Computed values

[PBEsol on rescaled r2SCAN geometries] Cu [Fm-3m, no. 225], cleavage fracture on a (100) plane decorated with Sb_Cu substitutional defects, 3.92 Sb atoms/nm² (1 per 4 primitive surface cells), charge-neutral supercell, cleaved between atomic layers 1.79 Å apart (remark: the same calculation in r2SCAN missed its lab check): change in the relaxed work of separation per Sb atom (its segregation energy from the crystal to the new surface, negative if it embrittles) = -1.81 eV, relative change in the relaxed work of separation (from the pure crystal's) = -31.4 %